Simulation summary

At the hybrid DFT (HSE06) level, Pt₂AuZn₆(010) (C2/m, No. 12) (t_film = 3.8 Å) (remark: doubtful: it includes the strain energy of another functional's geometry) shows a surface energy of 1.09 J/m².

According to hybrid DFT (HSE06), Zn-site Sn in monoclinic ZnWO₄ (substituted fraction x = 1/4) has a lattice constant a of 4.821 Å, a lattice constant b of 5.884 Å, a lattice constant c of 4.991 Å, a mean distance from the doped site to its 6 nearest neighbours of 2.346 Å and a change in volume per atom of 6.822 %.

According to DFT (LDA), ZrSnO4 (I41/a) (remark: doubtful: it includes the strain energy of another functional's geometry) has a formation energy of -2.87 eV per atom.

At the hybrid DFT (HSE06) level, Cu4Cd2Si2Te5S3 (P1) shows a calculated band gap of 1.20 eV.

At the DFT (r2SCAN) level, IrNiO₄(001) (P2/c, No. 13) (t_film = 7.5 Å) shows a density of states within about 0.2 eV of the Fermi level of 0.428 states/eV per atom, a spin polarisation near the Fermi level of 22.00 % and a largest spin moment on one atom of 1.371 μB.

At the hybrid DFT (HSE06) level, Al₅P₃As₂(100) (C2, No. 5) (t_film = 17.6 Å) (remark: doubtful: it includes the strain energy of another functional's geometry) shows a surface energy of 1.58 J/m².

At the DFT-PBEsol level, ZrNi₂Cu (I4/mmm, No. 139) shows an elastic Debye temperature of 397.6 K.

At the r2SCAN+SOC level, BaSrGe₃(001) (Cmcm, No. 63) (t_film = 6.3 Å) shows a work function of 3.16 eV.

At the hybrid DFT (HSE06) level, the (100) surface of VRh8 (I4/mmm) (8.0 Å film) (remark: doubtful: it includes the strain energy of another functional's geometry) shows a surface energy of 2.60 J/m².

At the SevenNet-0+D3(BJ) (machine-learned potential) level, an ultrathin sheet of Sc₂Se₃ (R3̄m, No. 166) (layer count 2) shows a cleavage energy of 0.40 J/m².

Measurements on bulk ZrS3 (ZrSe3 type, P21/m) find a smallest direct gap of 2.57 eV (single crystal, E perpendicular to b, optical absorption). At the DFT (LDA) level, a sheet of ZrS3 (P21/m) (2 layers) shows a calculated smallest direct gap of 1.011 eV.

At the DFT (r2SCAN) level, a neutral vacant As site in ZrPd₅As (P4/mmm, No. 123) (calculated in a cell of 28 atoms) shows a density of states within about 0.4 eV of the Fermi level of 0.249 states/eV per atom.

At the DFT-PBEsol level, a neutral vacant Ge site (next to 3 Ge and 1 Si) in Ge₂Si (P3̄m1, No. 164) (calculated in a cell of 24 atoms) (remark: doubtful: the moment doesn't fit the electron count, so bands are partly filled on this k-mesh) shows a net spin moment of the cell of 0.531 μB and a largest spin moment on one atom of 0.118 μB.

At the DFT (r2SCAN) level, PbGe₃Te₁₂ (I4/mmm, No. 139) (remark: doubtful: the cell and its end members may not have kept one structure) shows an energy of mixing from PbTe3 and GeTe3 in the P4/mmm structure of 0.947 meV/atom.

At the hybrid DFT (HSE06) level, Cu₂Al(001) (I4₁/amd, No. 141) (t_film = 5.6 Å) shows a calculated band gap of 0.00 eV.

At the optPBE-vdW level, a neutral As vacancy (next to 3 Au and 6 Ca) in CaAuAs (P31m) (27-atom cell, from the pure elements) (remark: doubtful: it includes the strain energy of another functional's geometry) shows a formation energy of 2.00 eV.

According to HSE12s, Ca₂IrRhGa (C2, No. 5) has a calculated band gap of 0.00 eV.

At the PET-MAD-S 1.6 (machine-learned potential) level, La₈PtAu₂(110) (C2/m, No. 12) (t_film = 5.0 Å) shows a surface energy of 0.68 J/m².

According to DFT-PBEsol, O-site P (2-fold site) in Al₅N₃O₃ (Pmm2, No. 25) (substituted fraction x = 1/12) (remark: doubtful) has a calculated widest gap near the Fermi level of 0.892 eV.

At the DFT-PBEsol level, Cu-site Cd in CuBC₄N₄ (P4̄3m, No. 215) (substituted fraction x = 1/4) shows a net spin moment of the cell of 1 μB and a largest spin moment on one atom of 0.024 μB.

At the DFT (LDA) level, a neutral vacant Sb site (site 3 of 3) in Ga₂B₄As₃Sb₃ (P3m1, No. 156) (vs. pure elements, 36 atoms/cell) (remark: doubtful: it includes the strain energy of another functional's geometry) shows a formation energy of 2.37 eV.

At the MACE-MPA-0 (machine-learned potential) level, a neutral Pt-on-In antisite in Hf₆PtIn₂ (P6̄2m, No. 189) (vs. pure elements, 27 atoms/cell) shows a formation energy of -1.66 eV.

According to hybrid DFT (HSE06), Fe-site Pt in BaFe₂Al₉ (P6/mmm, No. 191) (substituted fraction x = 1/4) has a density of states within about 0.4 eV of the Fermi level of 0.319 states/eV per atom.

At the r2SCAN+SOC level, a neutral Ta-on-Ti antisite in TiTaMoRu (F-43m) (32-atom cell) shows a density of states within about 0.4 eV of the Fermi level of 0.618 states/eV per atom.

According to DFT-PBEsol, LuYO₄ (Cm, No. 8) has a lowest optical phonon at the zone centre (negative if imaginary) of 120.2 cm⁻¹.

At the hybrid DFT (HSE06) level, Al₄Si₂SeS (I4̄, No. 82) shows a formation energy of -0.40 eV per atom.

According to r2SCAN+SOC, Y3Ag2In (P4/mmm) (remark: doubtful: it includes the strain energy of another functional's geometry) has a formation energy of -0.45 eV per atom.

At the DFT (r2SCAN) level, Cu₃Sn (P6₃/mmc, No. 194) shows a density of states within about 0.4 eV of the Fermi level of 0.274 states/eV per atom.

According to r2SCAN+D3(BJ), W3S4Te2 (Cm) has a formation energy of -0.65 eV per atom.

According to DFT-PBEsol, V₃N₂ (R3̄c, No. 167) (remark: without LO-TO splitting) has a highest zone-center phonon of 663 cm⁻¹.

At the DFT-PBEsol level, LuNiAl₂ (Cmcm, No. 63) shows a formation energy of -0.66 eV per atom.

According to DFT-PBEsol, AgZnVO4 (I-4) has a formation energy of -1.63 eV per atom.